trigonal FePt2O6 (space group P-31m, no. 162) by r2SCAN meta-GGA → B0 194 GPa
monoclinic Ca2InVO6 (space group P2_1/c, no. 14) by r2SCAN meta-GGA → B0 169 GPa
tetragonal CaIr2Si2 (space group P4/nmm, no. 129) by r2SCAN meta-GGA → B0 165 GPa
cubic antiperovskite lithium oxybromide by r2SCAN meta-GGA → B0 53 GPa
orthorhombic TiMoB2 (space group Amm2, no. 38) by r2SCAN meta-GGA → B0 276 GPa
tetragonal LaScHfPt2 (space group I-4m2, no. 119) by r2SCAN meta-GGA → B0 113 GPa
monoclinic Au2SbS2 (space group C2/m, no. 12) by r2SCAN+rVV10 → B0 33 GPa
trigonal chromium(III) selenide (space group P-31c, no. 163) by r2SCAN meta-GGA → B0 62 GPa
orthorhombic perovskite lanthanum scandate by r2SCAN meta-GGA → B0 167 GPa
EuRuB4 (space group Pbam) by r2SCAN meta-GGA → B0 206 GPa